r²SCAN predicts that vacancy-compensated In-doped Pca2₁ HfO2, In on 6.25% of cation sites and vacancies on 1.56% of O sites (stress-free, one quasi-random Hf30In2O63 cell, uniform polarization reversal with the polar and spacer layers swapping roles) (remark: not checked against measurements; another path to the same state is lower) has a barrier height for polarization switching of 68.1 meV per formula unit.
GGA-PBEsol gives vacancy-compensated Sc-doped Pca2₁ Hf0.5Zr0.5O2, Sc on 6.25% of cation sites and vacancies on 1.56% of O sites ((111) film at -2% biaxial strain, one quasi-random Hf15Zr15Sc2O63 cell, lowest unconstrained path found for polarization reversal in 32 formula units) (remark: not checked against measurements) a barrier height for polarization switching of 25.9 meV per formula unit.
r2SCAN+rVV10 predicts that polar orthorhombic (Pca21) Hf0.25Zr0.75O2 with uncompensated vacancies on 4.69% of the O sites (stress-free, one quasi-random Zr24Hf8O61 cell, uniform polarization reversal with oxygen crossing the cation planes, through Pbcm) (remark: not checked against measurements) has a barrier height for polarization switching of 108.8 meV per formula unit, a ΔE between final and initial polarization states, E_final − E_initial, with dopants kept on their original sites of 3.1 meV per formula unit and a ½ΔP on switching, c-axis component of 63.9 μC/cm².
GGA-PBEsol gives vacancy-compensated Bi-doped Pca2₁ Hf0.5Zr0.5O2, Bi on 18.8% of cation sites and vacancies on 4.69% of O sites (stress-free, one quasi-random Hf13Zr13Bi6O61 cell, lowest unconstrained path found for polarization reversal in 32 formula units) (remark: not checked against measurements) a barrier height for polarization switching of 42.3 meV per formula unit.
HSE06 on r2SCAN+rVV10 geometries predicts that polar orthorhombic Hf0.5Zr0.5O2 whose cation sites are 12.5% Gd and 6.25% Si, with 3.12% of the O sites vacant to compensate (stress-free, one quasi-random Hf13Zr13Gd4Si2O62 cell, uniform polarization reversal with oxygen crossing the cation planes, through Pbcm) (remark: not checked against measurements; a more distorted form of the stress-free polar phase is lower) has a barrier height for polarization switching of 192.6 meV per formula unit.
DFT-LDA predicts that wurtzite GaN with 8.33% Ca and 4.17% Ta on the cation sublattice (stress-free, one quasi-random Ga42Ca4Ta2N48 cell, lowest unconstrained path found for polarization reversal in 48 formula units) (remark: not checked against measurements) has a barrier height for polarization switching of 96.7 meV per formula unit.
r²SCAN predicts that polar orthorhombic (Pca21) HfO2 with Lu on 6.25% of the cation sites and Ta on 6.25% of the cation sites (stress-free, one quasi-random Hf28Lu2Ta2O64 cell, uniform polarization reversal through the tetragonal structure) (remark: not checked against measurements) has a barrier height for polarization switching of 79.6 meV per formula unit, a ΔE between final and initial polarization states, E_final − E_initial, with dopants kept on their original sites of -2.7 meV per formula unit and a ½ΔP on switching, c-axis component of 51.9 μC/cm².
GGA-PBEsol predicts that polar orthorhombic (Pca21) HfO2 with Zr on 25% of the cation sites, with the dopants filling adjacent cation planes in turn, normal to the polar phase's a axis (stress-free, Hf24Zr8O64 cell, uniform polarization reversal with the polar and spacer layers swapping roles) (remark: not checked against measurements; another path to the same state is lower) has a barrier height for polarization switching of 93.6 meV per formula unit.
DFT-LDA predicts that polar orthorhombic (Pca21) Hf0.5Zr0.5O2 with Sc on 12.5% of the cation sites and Ta on 12.5% of the cation sites (stress-free, one quasi-random Hf12Zr12Sc4Ta4O64 cell, uniform polarization reversal through the tetragonal structure) (remark: not checked against measurements) has a barrier height for polarization switching of 65.7 meV per formula unit, a ΔE between final and initial polarization states, E_final − E_initial, with dopants kept on their original sites of -1.3 meV per formula unit and a ½ΔP on switching, c-axis component of 57.5 μC/cm².
GGA-PBEsol predicts that vacancy-compensated Ba-doped Pca2₁ Hf0.5Zr0.5O2, Ba on 6.25% of cation sites and vacancies on 3.12% of O sites (stress-free, one quasi-random Hf15Zr15Ba2O62 cell, uniform polarization reversal with oxygen crossing the cation planes, through Pbcm) (remark: not checked against measurements) has a barrier height for polarization switching of 125.4 meV per formula unit, a ΔE between final and initial polarization states, E_final − E_initial, with dopants kept on their original sites of 0.1 meV per formula unit and a ½ΔP on switching, c-axis component of 60.6 μC/cm².
DFT-LDA gives wurtzite-type ZnO with magnesium substituted on 33.3% of the cation sites ((0001) film at -2% biaxial strain, one quasi-random Zn32Mg16O48 cell, lowest unconstrained path found for polarization reversal in 48 formula units) (remark: not checked against measurements) a barrier height for polarization switching of 67.3 meV per formula unit.
r²SCAN gives vacancy-compensated Mg-doped Pca2₁ HfO2, Mg on 6.25% of cation sites and vacancies on 3.12% of O sites (stress-free, one quasi-random Hf30Mg2O62 cell, uniform polarization reversal through the tetragonal structure) (remark: not checked against measurements; the tetragonal structure is distorted) a barrier height for polarization switching of 47.5 meV per formula unit, a ΔE between final and initial polarization states, E_final − E_initial, with dopants kept on their original sites of 2.5 meV per formula unit and a ½ΔP on switching, c-axis component of 45.3 μC/cm².